Calculated properties

1. BaMgAgGa intermetallic (#160): PET-OMat-S (machine-learned potential) G_VRH 11.80 GPa, Young's modulus (Voigt–Reuss–Hill average) 31.73 GPa, elastic stiffness constant C11 68.90 GPa, elastic stiffness constant C12 30.03 GPa, elastic stiffness constant C13 19.04 GPa, elastic stiffness constant C33 43.19 GPa
2. Ti2ZnN (titanium zinc nitride) (#194), carbon-on-nitrogen substitution (C_N), substitution level 1/8: DFT (PBEsol) substitutional energy 2.05 eV
3. BaAgGaGe2 (barium silver gallium germanide) (#119): PET-MAD-S 1.6 (machine-learned potential) (remark: without LO-TO splitting) highest-frequency Γ mode without LO–TO splitting 190 cm⁻¹
4. NbWIr6 intermetallic (#187), neutral iridium vacancy (V_Ir) (site 1 of 2), 24 atoms per supercell, pure elements as reference: DFT (r2SCAN) formation energy E_f 2.76 eV